DFT results

Within PBEsol, AlKSbH (space group R3m) ((0001) in-plane biaxial strain of +1%) is found to have a calculated band gap of 1.72 eV. Mg$_2$Ge$_2$As$_3$P (space group C2) was studied in HSE06, where its calculated band gap equals 1.79 eV.